First-principles data

first transition state in the aqueous cleavage of the Si-Si bond of Si(OH)3-Si(GeH3)3 (a cluster model of SiGe) by F⁻, 3 further explicit waters, etchant at 1 mol/L, associative path; at this point: Si-F forms / ωB97M-V/SMD//B3LYP-D4 / WBI(Si–Si_leaving): 0.84 / partial charge on the central Si from IAO population analysis: 1.59 e / intrinsic atomic orbital (IAO) charge of the departing silicon: -0.12 e / Wiberg index of the developing Si···F bond: 0.23
the first transition state in the aqueous oxidation of the Si-Si bond of Si(OH)3-SiH2SiH3 (a cluster model of silicon) by HO2⁻, 3 further explicit waters, etchant at 1 mol/L, multistep oxidation; at this point: Si-O forms / ωB97M-V/SMD//B3LYP-D4 / WBI(Si–Si_leaving): 0.87 / partial charge on the central Si from IAO population analysis: 1.53 e / intrinsic atomic orbital (IAO) charge of the departing silicon: 0.11 e / Wiberg index of the developing Si···O bond: 0.20
second intermediate in the aqueous cleavage of the Si-Si bond of Si(OSiH3)(SiH3)2-SiH3 (a cluster model of silicon under its native oxide) by HF2⁻, 3 further explicit waters, etchant at 1 mol/L, associative path; at this point: with the bond broken and a new group on the center / ωB97M-V/SMD//B3LYP-D4 / WBI(Si–Si_leaving): 0.03 / partial charge on the central Si from IAO population analysis: 1.08 e / intrinsic atomic orbital (IAO) charge of the departing silicon: -0.24 e / Wiberg bond order of the new Si–F bond: 0.58
third transition state in the aqueous oxidation of the Si-Si bond of SiF3-SiF3 (a cluster model of silicon) by HO2⁻, 3 further explicit waters, etchant at 1 mol/L, multistep oxidation; at this point: Si-O forms, Si-Si breaks, O-O breaks and 3 H transfers / ωB97M-V/SMD//B3LYP-D4 / WBI(Si–Si_leaving): 0.55 / partial charge on the central Si from IAO population analysis: 1.72 e / intrinsic atomic orbital (IAO) charge of the departing silicon: 1.53 e
first transition state in the aqueous cleavage of the Si-Si bond of Si(OH)3-SiH2CH3 (a cluster model of carbon-doped silicon) by HF, 3 further explicit waters, etchant at 1 mol/L, associative path; at this point: Si-F forms / ωB97M-V/SMD//B3LYP-D4 / WBI(Si–Si_leaving): 0.89 / partial charge on the central Si from IAO population analysis: 1.52 e / intrinsic atomic orbital (IAO) charge of the departing silicon: 0.55 e / Wiberg index of the developing Si···F bond: 0.24
first intermediate of the wet-etch step in which aqueous F⁻ breaks the Si-Si bond of Si(OH)3-SiF3 (cluster model of silicon), 3 further explicit waters, etchant at 1 mol/L, associative path; at this point: adduct / ωB97M-V/SMD//B3LYP-D4 / WBI(Si–Si_leaving): 0.71 / partial charge on the central Si from IAO population analysis: 1.61 e / intrinsic atomic orbital (IAO) charge of the departing silicon: 1.45 e / Wiberg bond order of the new Si–F bond: 0.49
first transition state in the aqueous cleavage of the Si-Si bond of SiH3-SiH3 (a cluster model of silicon) by water, 4 further explicit waters, in pure water, associative path; at this point: Si-O forms and 2 H transfers / ωB97M-V/SMD//B3LYP-D4 / WBI(Si–Si_leaving): 0.98 / partial charge on the central Si from IAO population analysis: 0.51 e / intrinsic atomic orbital (IAO) charge of the departing silicon: 0.33 e / Wiberg index of the developing Si···O bond: 0.29
transition state in the aqueous cleavage of the Si-Si bond of Si(OH)-Si at a corner of a ten-atom cage cut from silicon and capped with H, as on a (111) face (a cluster model of silicon) by acid hydrolysis with H3O⁺, 3 further explicit waters, etchant at 1 mol/L, direct path with no adduct; at this point: Si-O forms, Si-Si breaks and 3 H transfers / ωB97M-V/SMD//B3LYP-D4 / WBI(Si–Si_leaving): 0.06 / partial charge on the central Si from IAO population analysis: 1.04 e / intrinsic atomic orbital (IAO) charge of the departing silicon: -0.31 e / Wiberg index of the developing Si···O bond: 0.71
second transition state in the aqueous cleavage of the Si-Si bond of SiF3-Si(SiH3)(GeH3)2 (a cluster model of SiGe) by OH⁻, 3 further explicit waters, etchant at 1 mol/L, associative path; at this point: Si-Si breaks / ωB97M-V/SMD//B3LYP-D4 / WBI(Si–Si_leaving): 0.20 / partial charge on the central Si from IAO population analysis: 2.02 e / intrinsic atomic orbital (IAO) charge of the departing silicon: -0.42 e
the second intermediate in the aqueous cleavage of the Si-Si bond of SiH(OSiH3)(SiH3)-SiH3 (a cluster model of silicon's native oxide) by F⁻ with NH4⁺, 3 further explicit waters, etchant at 1 mol/L, its parts already together, associative path; at this point: with the bond broken and a new group on the center / ωB97M-V/SMD//B3LYP-D4 / WBI(Si–Si_leaving): 0.25 / partial charge on the central Si from IAO population analysis: 1.18 e / intrinsic atomic orbital (IAO) charge of the departing silicon: -0.21 e / Wiberg bond order of the new Si–F bond: 0.54
second transition state in the aqueous cleavage of the Si-Si bond of SiH(NH2)2-SiH3 (a cluster model of silicon-rich nitride) by water, 3 further explicit waters, in pure water, associative path; at this point: H transfer / ωB97M-V/SMD//B3LYP-D4 / WBI(Si–Si_leaving): 0.91 / partial charge on the central Si from IAO population analysis: 1.14 e / intrinsic atomic orbital (IAO) charge of the departing silicon: 0.29 e
initial transition state for neutral hydrolysis of the Si-Si bond of SiF3-SiH2F (cluster model of Si) in water, 3 further explicit waters, in pure water, associative path; at this point: Si-O forms and H transfer / ωB97M-V/SMD//B3LYP-D4 / WBI(Si–Si_leaving): 0.87 / partial charge on the central Si from IAO population analysis: 1.66 e / intrinsic atomic orbital (IAO) charge of the departing silicon: 0.85 e / Wiberg index of the developing Si···O bond: 0.22